Task: estimate the RPBE on r²SCAN+rVV10 geometries result for a shorted capacitor of polar (Pca21) Hf0.5Zr0.5O2 (001) between Mo(110) electrodes (8 cation planes thick, ordered alloy, bcc Mo strained to fit the film, abrupt single-domain model, polarization counted from cubic fluorite, with 1/6 O removed for each outermost cation at its top interface, polarized toward the top interface) (remark: the same calculation in HSE06 missed its lab check).
Answer: electron Schottky barrier height with polarization pointing away from the interface 1.47 eV, conduction-band offset from the electrode Fermi level (P toward the interface) 1.34 eV, p-type Schottky barrier with polarisation pointing away from the interface 2.69 eV and hole barrier height for polarization directed toward the interface 2.83 eV

Q: What does PBEsol with a finer k-mesh on r²SCAN+rVV10 geometries give for a shorted FeCAP made of (001)-oriented Pca21 Hf<sub>0.5</sub>Zr<sub>0.5</sub>O<sub>2</sub> and W(110) electrodes (8 cation planes thick, ordered alloy, bcc W strained to fit the film, abrupt single-domain model, polarization counted from cubic fluorite, with 1 O removed for each outermost cation at its top interface, polarized away from the top interface) (remark: the same calculation in HSE06 missed its lab check)?
A: The electron Schottky barrier height with polarization pointing away from the interface is 1.27 eV, the conduction-band offset from the electrode Fermi level (P toward the interface) is 1.64 eV, the p-type Schottky barrier with polarisation pointing away from the interface is 2.78 eV and the hole barrier height for polarization directed toward the interface is 2.42 eV.